r2SCAN+rVV10 run on freestanding (101)-oriented Hf₀.₅Zr₀.₅O₂ thin film 8 cation layers thick, cut from the ferroelectric orthorhombic Pca2_1 phase, polar axis c, Hf and Zr in alternate planes, with 1 × (O replaced by N on the positive face and O replaced by F on the negative face) per 37 Å² cell (remark: not checked against measurements; the bare film is only metastable) finished: energy change from the bare film (per pair of charges put on the faces, taking up HF and NH3 and giving off H2O, negative if favorable) = -0.226 eV, ionization potential change ΔI compared with the bare slab (bulk valence band top to vacuum level, both faces averaged) = 0.46 eV
r2SCAN on r2SCAN+rVV10 geometries run on a free-standing (101) film of 5 cation layers cut from tetragonal (P42/nmc) HfO2, indexed on a 3.6 × 3.6 × 5.2 Å cell, with 6 H2O taken up on each face per 45 Å² cell (remark: the same calculation in r2SCAN+rVV10 missed its lab check; the bare film is only metastable) finished: reaction energy per H₂O taken up by the bare film (negative if exothermic) = -0.993 eV
PBEsol on r2SCAN+rVV10 geometries run on freestanding (101)-oriented ZrO₂ thin film 8 cation layers thick, cut from the ferroelectric orthorhombic Pca2_1 phase, polar axis c, in-plane lattice relaxed, with areas as cut, with 1 × (OH⁻ added on the positive face and H⁺ added on the negative face) per 37 Å² cell (remark: not checked against measurements; rough, as the bare film leaves this phase) finished: reaction energy relative to the bare film per pair of charges added to the surfaces, with uptake of H₂O (negative if favorable) = -2.169 eV